Computed values

Formula  Case  Method  Shortest C-Ru distance (adsorbate C, surface Ru) [angstrom]  Shortest H-Ru distance (adsorbate H, surface Ru) [angstrom]  d_max(Ru-C) within the adsorbate [angstrom]  Longest C-C bond length in the adsorbate [angstrom]  Adsorbate C–H bond length [angstrom]
Ru(MeCp)2 adsorbed on Ru(0001) precovered with 7.5 O per nm²  1.59 nm² cell  rev-vdW-DF2  2.30  1.94  2.22  1.50  1.16